hydrogen at an interstitial site near the interface of nitrided SiO2 with the polar basal faces of 4H-SiC (4.9 Å into the 4H-SiC from interface 1, the Si face, (0001), of 4H-SiC against nitrided SiO2, bonded to 1 C + 1 Si at charge +1, bonded to 4 Si at charge -1) was studied in HISS (remark: one site in one model; a metastable level in HSE06; the same calculation in HSE06 missed its lab check), where its +1/0 trap level above the valence band edge of 4H-SiC equals 2.76 eV.